Computed values

According to Boltzmann transport in two models of scattering (r2SCAN's bands fitted to HSE06's, with spin-orbit coupling), Pb2TeS in R-3m (temperature: 600, bands: hse06, doping: 20) has a two-signed thermoelectric power at T = 600 K of 0.0 uV/K.

At the HSE06 level, LaMnSbO in P4/nmm, No. 129 shows a theoretical min. direct gap of 1.44 eV.

At the r2SCAN level, Sm3GaO6 in Cmc21 shows a lattice contribution to the thermal conductivity along a at 300 K (Boltzmann transport, r2SCAN functional) of 4.91 W m⁻¹ K⁻¹, a b-axis κl at T = 300 K obtained by solving the BTE with the r²SCAN functional of 4.19 W m⁻¹ K⁻¹, a lattice thermal conductivity along the c axis at 300 K (BTE, r2SCAN) of 6.25 W m⁻¹ K⁻¹, a phonon mean free path at which the normalized cumulative κL reaches 0.5 (BTE with r2SCAN, T = 300 K) of 66.4 nm, a Tr(κL)/3 of the isotopically pure material at 300 K (BTE, r2SCAN functional) of 5.17 W m⁻¹ K⁻¹ and a 4ph scattering rate Γ_4ph normalised by the total rate for heat-carrying modes at 300 K (BTE with r2SCAN force constants) of 5.1 %.

At the r2SCAN, for the best-conducting or the mean polarisation level, Ti6Sn2N in P-3m1 (remark: above a zero of ε1 at 0.19 eV that is too damped to count) shows a lowest plasmon energy ħω_p (highest-conductivity or averaged polarization) of 16.77 eV.